At the rev-vdW-DF2//r2SCAN+rVV10 level, the reaction MoO2Cl2 → MoO2Cl* + Cl* at a full inhibitor layer of butanethiol (bound by BuSH + F* → C4H9S* + HF; 4.2 per nm²), less one molecule per cell, on amorphous HfO2 bearing 6.7 fluorine atoms per square nanometer (1.19 nm² cell) (remark: not checked against measurements; one patch of a glass that a learned potential made; other bonds change too; the slab has a lower form) shows a reaction energy to the adsorbed products, relative to the separated reactants of -0.64 eV.